DFT results

## SrCdZn₃Se₅ (#198)
r2SCAN+rVV10 results
net magnetic moment μ: 0.00 μ_B/atom

## LiB₂₄N₂₄ (#162)
r2SCAN+D4 results
remark: the magnetic order is undecided
net magnetic moment μ: 0.02 μ_B/atom

## CsAlF₄ (#127)
r2SCAN+rVV10 results
net magnetic moment μ: 0.00 μ_B/atom

## PdZr₈P₄Se₈ (#160)
DFT-r2SCAN results
net magnetic moment μ: 0.00 μ_B/atom